DFT results

Task: estimate the r2SCAN+rVV10 result for polar orthorhombic Hf0.5Zr0.5O2 (space group 29) with cation-site Sc at 6.25% and compensating O vacancies on 1.56% of the O sublattice (epitaxially strained to the (001) plane of the polar phase at -1% biaxial strain, in its own lowest-energy orientation, single Hf15Zr15Sc2O63 SQS).
Answer: effective number of nearest neighbors of Sc 6.3, mean bond length of scandium atoms 2.128 Å, effective number of nearest neighbors of Hf 6.7, mean bond length of hafnium atoms 2.121 Å, effective number of nearest neighbors of Zr 6.7 and mean bond length of zirconium atoms 2.134 Å

Q: What does r2SCAN+rVV10 give for Sc-Ta co-doped Pbcn HfO2 (3.12 cat.% Sc, 3.12 cat.% Ta) (relaxed lattice parameters and positions (zero stress), one Hf30ScTaO64 SQS, no configurational averaging)?
A: The effective number of nearest neighbors of Sc is 5.9, the mean bond length of scandium atoms is 2.106 Å, the effective number of nearest neighbors of Hf is 5.8, the mean bond length of hafnium atoms is 2.080 Å, the effective number of nearest neighbors of Ta is 5.8 and the mean bond length of tantalum atoms is 1.988 Å.

Task: estimate the r2SCAN+rVV10 result for antipolar o-HfO2 (Pbca) with 18.8% Sc cation substitution compensated by 4.69% vacancies on the O sublattice (relaxed lattice parameters and positions (zero stress), one Hf26Sc6O61 SQS, no configurational averaging).
Answer: effective number of nearest neighbors of Sc 6.0, mean bond length of scandium atoms 2.126 Å, effective number of nearest neighbors of Hf 6.6, mean bond length of hafnium atoms 2.122 Å, effective number of nearest neighbors of O 3.4 and mean bond length of oxygen atoms 2.123 Å

Task: estimate the r2SCAN+rVV10 result for wurtzite AlN with Sc on 50% of the cation sites, with the dopants filling adjacent basal planes in turn (stress-free, Al24Sc24N48 cell).
Answer: effective number of nearest neighbors of Sc 3.9, mean bond length of scandium atoms 2.047 Å, effective number of nearest neighbors of Al 3.9, mean bond length of aluminum atoms 1.944 Å, effective number of nearest neighbors of N 3.9 and mean bond length of nitrogen atoms 1.992 Å